Calculated properties

| compound | system | functional | remark | result |
|---|---|---|---|---|
| titanium diselenide | 2D form, double layer, interlayer rotation 180°, Se at the Ti top site | MS2 | - | mean density of states in a window of roughly ±0.2 eV centred on EF 0.247 states/eV per atom |
| HfSeTe | 2D form, parallel bilayer, Te-on-Te stacking | PBE | - | mean density of states in a window of roughly ±0.2 eV centred on EF 0.215 states/eV per atom |
| vanadium disulfide | 2D form, two stacked monolayers, same orientation, sulfur over hollow sites | PBE+D3(BJ) | - | mean density of states in a window of roughly ±0.2 eV centred on EF 0.396 states/eV per atom; electron spin polarization in an energy window around EF -27.37 %; largest on-site spin moment 0.817 Bohr magnetons; interlayer binding energy of the bilayer 0.560 J/m² |
| indium gallium selenide In2GaSe4 | 2D form, parallel bilayer, Se-on-Se stacking | LDA | - | mean density of states in a window of roughly ±0.2 eV centred on EF 0.439 states/eV per atom |
| HfSTe | 2D form, double layer, interlayer rotation 180°, Te–Te eclipsed across the interface | LDA | - | mean density of states in a window of roughly ±0.2 eV centred on EF 0.267 states/eV per atom; interlayer binding energy of the bilayer 0.197 J/m² |
| TaSe2 | sheet, two layers, turned 180°, Se over Se | LDA (VWN) | - | mean density of states in a window of roughly ±0.2 eV centred on EF 0.820 states/eV per atom |
| NbSe2 | sheet, two layers, parallel, Se over Se | PBE+D3(BJ) | - | mean density of states in a window of roughly ±0.2 eV centred on EF 0.887 states/eV per atom; interlayer binding energy of the bilayer 0.400 J/m² |
| FeBr2 | sheet, two layers, parallel, Br over a deeper Br | PBE | - | mean density of states in a window of roughly ±0.2 eV centred on EF 0.865 states/eV per atom; electron spin polarization in an energy window around EF -100 %; largest on-site spin moment 3.385 Bohr magnetons |
| indium(III) telluride | 2D form, double layer, interlayer rotation 180°, Te–Te eclipsed across the interface | rVV10 | - | mean density of states in a window of roughly ±0.2 eV centred on EF 0.467 states/eV per atom |
| TaS2 | sheet, two layers, turned 180°, S over Ta | rev-vdW-DF2 | - | mean density of states in a window of roughly ±0.2 eV centred on EF 0.757 states/eV per atom; interlayer binding energy of the bilayer 0.395 J/m² |
| InPN2 | 2D form | r2SCAN | - | mean density of states in a window of roughly ±0.2 eV centred on EF 0.201 states/eV per atom |
| CdSiSeTe2 | 2D form, parallel bilayer, Te-on-Si stacking | PBEsol | doubtful | mean density of states in a window of roughly ±0.2 eV centred on EF 0.374 states/eV per atom |
| platinum nickel selenide PtNiSe2 | 2D form | PBE+D3(BJ) | - | mean density of states in a window of roughly ±0.2 eV centred on EF 0.625 states/eV per atom |
| TiS2 | sheet, two layers, parallel, S over a deeper S | LDA (VWN) | doubtful | mean density of states in a window of roughly ±0.2 eV centred on EF 0.161 states/eV per atom |
| VTe2 | sheet, two layers, parallel, Te over a hollow | LDA | doubtful | mean density of states in a window of roughly ±0.2 eV centred on EF 0.763 states/eV per atom; electron spin polarization in an energy window around EF -7.10 % |
| cobalt ditelluride | 2D form, double layer, interlayer rotation 180°, Te–Te eclipsed across the interface | LDA | - | mean density of states in a window of roughly ±0.2 eV centred on EF 0.545 states/eV per atom; interlayer binding energy of the bilayer 0.407 J/m² |